Calculated properties

Compound	Space group	Case	Functional	Remark	Result
Ti3Pd2	P4/mmm	-	MACE-MPA-0 (machine-learned potential)	-	bulk elastic modulus 149 GPa
Sn$_3$TaS$_4$Se$_4$	Pm	As-on-Se substitution (site 1 of 3), 1 in 8	optB88-vdW	doubtful: it includes the strain energy of another functional's geometry	substitutional energy 0.93 eV
ordered Cd$_{0.5}$Hg$_{0.5}$S$_{0.25}$Te$_{0.75}$	Pmm2	neutral vacancy on the Te sublattice (site 2 of 3), 32-atom cell	hybrid DFT (HSE06)	-	calculated largest gap near E$_F$ 1.401 eV; calculated energy separation between the highest filled and lowest empty states 1.401 eV
SnScTe	P4/nmm	-	DFT (r2SCAN)	-	length of lattice vector a 4.094 Å; c-axis lattice parameter 9.050 Å